Simulation summary

Q: What does PBE+D3(BJ) give for the (112̄0) surface plane of Ga₂InP₃ in #156 (3.9 Å film)?
A: The EA is 3.49 eV.

Q: What does RPBE give for the (112̄0) surface plane of ordered Hg₀.₅Zn₀.₅S in #156 (7.9 Å film)?
A: The EA is 4.13 eV.